amorphous Si54La40Ti6 oxide
functional: r2SCAN+rVV10
remark: a learned potential made the glass; this method failed its lab check; its conductivities tend to be low
Allen-Feldman thermal conductivity (600 K): 0.748 W/(m K)

non-crystalline (HfO2)0.865(TiO2)0.094(Ta2O5)0.042
functional: r2SCAN+rVV10
remark: a learned potential made the glass; this method failed its lab check; its conductivities tend to be low
Allen-Feldman thermal conductivity (600 K): 1.00 W/(m K)

non-crystalline Si0.64Al0.36O0.693N0.751
functional: r2SCAN+rVV10
remark: a learned potential made the glass; this method failed its lab check; its conductivities tend to be low
Allen-Feldman thermal conductivity (100 K): 0.497 W/(m K)
Allen-Feldman thermal conductivity (150 K): 0.779 W/(m K)
Allen-Feldman thermal conductivity (200 K): 0.991 W/(m K)
Allen-Feldman thermal conductivity (250 K): 1.15 W/(m K)
Allen-Feldman thermal conductivity (400 K): 1.43 W/(m K)
Allen-Feldman thermal conductivity (500 K): 1.52 W/(m K)

non-crystalline Al0.82Si0.18O0.636N0.636
functional: r2SCAN+rVV10
remark: a learned potential made the glass; this method failed its lab check; its conductivities tend to be low
Allen-Feldman thermal conductivity (100 K): 0.558 W/(m K)
Allen-Feldman thermal conductivity (150 K): 0.902 W/(m K)
Allen-Feldman thermal conductivity (200 K): 1.17 W/(m K)
Allen-Feldman thermal conductivity (250 K): 1.36 W/(m K)
Allen-Feldman thermal conductivity (400 K): 1.69 W/(m K)
Allen-Feldman thermal conductivity (500 K): 1.80 W/(m K)

non-crystalline Si11C59O10H20 (at.%, ρ = 2.711 g/cm³)
functional: r2SCAN+rVV10
remark: a learned potential made the glass; the glass is under strong stress; this method failed its lab check; its conductivities tend to be low
Allen-Feldman thermal conductivity (100 K): 0.401 W/(m K)
Allen-Feldman thermal conductivity (150 K): 0.679 W/(m K)
Allen-Feldman thermal conductivity (200 K): 0.926 W/(m K)
Allen-Feldman thermal conductivity (250 K): 1.13 W/(m K)
Allen-Feldman thermal conductivity (400 K): 1.56 W/(m K)
Allen-Feldman thermal conductivity (500 K): 1.72 W/(m K)

amorphous TeO2
functional: r2SCAN+rVV10
remark: a learned potential made the glass; this method failed its lab check; its conductivities tend to be low
Allen-Feldman thermal conductivity (100 K): 0.310 W/(m K)
Allen-Feldman thermal conductivity (150 K): 0.395 W/(m K)
Allen-Feldman thermal conductivity (200 K): 0.455 W/(m K)
Allen-Feldman thermal conductivity (250 K): 0.498 W/(m K)
Allen-Feldman thermal conductivity (400 K): 0.569 W/(m K)
Allen-Feldman thermal conductivity (500 K): 0.591 W/(m K)

non-crystalline Ge8Se9S83 (at.%)
functional: r2SCAN+rVV10
remark: a learned potential made the glass; this method failed its lab check; its conductivities tend to be low
Allen-Feldman thermal conductivity (100 K): 0.132 W/(m K)
Allen-Feldman thermal conductivity (150 K): 0.141 W/(m K)
Allen-Feldman thermal conductivity (200 K): 0.145 W/(m K)
Allen-Feldman thermal conductivity (250 K): 0.147 W/(m K)
Allen-Feldman thermal conductivity (400 K): 0.150 W/(m K)
Allen-Feldman thermal conductivity (500 K): 0.151 W/(m K)

non-crystalline Ba20Ti20O60 (at.%)
functional: r2SCAN+rVV10
remark: a learned potential made the glass; this method failed its lab check; its conductivities tend to be low
Allen-Feldman thermal conductivity (100 K): 0.316 W/(m K)
Allen-Feldman thermal conductivity (150 K): 0.394 W/(m K)
Allen-Feldman thermal conductivity (200 K): 0.448 W/(m K)
Allen-Feldman thermal conductivity (250 K): 0.488 W/(m K)
Allen-Feldman thermal conductivity (400 K): 0.554 W/(m K)
Allen-Feldman thermal conductivity (500 K): 0.576 W/(m K)

amorphous Ga20Ge16S50Se14
functional: r2SCAN+rVV10
remark: a learned potential made the glass; this method failed its lab check; its conductivities tend to be low
Allen-Feldman thermal conductivity (600 K): 0.228 W/(m K)

non-crystalline Ge8Sb24S68 (at.%)
functional: r2SCAN+rVV10
remark: a learned potential made the glass; this method failed its lab check; its conductivities tend to be low
Allen-Feldman thermal conductivity (600 K): 0.185 W/(m K)

amorphous Hf88Zr12 oxide
functional: r2SCAN+rVV10
remark: a learned potential made the glass; this method failed its lab check; its conductivities tend to be low
Allen-Feldman thermal conductivity (600 K): 1.04 W/(m K)

amorphous Zr76Hf14Ta10 oxide
functional: r2SCAN+rVV10
remark: a learned potential made the glass; this method failed its lab check; its conductivities tend to be low
Allen-Feldman thermal conductivity (600 K): 1.14 W/(m K)

non-crystalline Zr0.7Y0.21Hf0.09O1.676N0.146
functional: r2SCAN+rVV10
remark: a learned potential made the glass; this method failed its lab check; its conductivities tend to be low
Allen-Feldman thermal conductivity (100 K): 0.495 W/(m K)
Allen-Feldman thermal conductivity (150 K): 0.698 W/(m K)
Allen-Feldman thermal conductivity (200 K): 0.840 W/(m K)
Allen-Feldman thermal conductivity (250 K): 0.937 W/(m K)
Allen-Feldman thermal conductivity (400 K): 1.09 W/(m K)
Allen-Feldman thermal conductivity (500 K): 1.13 W/(m K)

non-crystalline (In2O3)0.55(SiO2)0.45
functional: r2SCAN+rVV10
remark: a learned potential made the glass; this method failed its lab check; its conductivities tend to be low
Allen-Feldman thermal conductivity (600 K): 0.731 W/(m K)

non-crystalline Hf0.51Y0.28Al0.21O0.753N0.668
functional: r2SCAN+rVV10
remark: a learned potential made the glass; this method failed its lab check; its conductivities tend to be low
Allen-Feldman thermal conductivity (600 K): 0.894 W/(m K)

non-crystalline (Al2O3)0.62(La2O3)0.38
functional: r2SCAN+rVV10
remark: a learned potential made the glass; this method failed its lab check; its conductivities tend to be low
Allen-Feldman thermal conductivity (100 K): 0.398 W/(m K)
Allen-Feldman thermal conductivity (150 K): 0.571 W/(m K)
Allen-Feldman thermal conductivity (200 K): 0.698 W/(m K)
Allen-Feldman thermal conductivity (250 K): 0.788 W/(m K)
Allen-Feldman thermal conductivity (400 K): 0.936 W/(m K)
Allen-Feldman thermal conductivity (500 K): 0.982 W/(m K)